Computed values

We ran HSE03 on Y2InN (P63/mmc, hexagonal) and found that its calculated E_gap is 0.0 eV. When ZnMn3Te4 (R3m, rhombohedral) is calculated with DFT-PBEsol (remark: not the ground state; without LO-TO splitting), the maximum zone-center phonon frequency (no LO-TO splitting) is 203 cm⁻¹.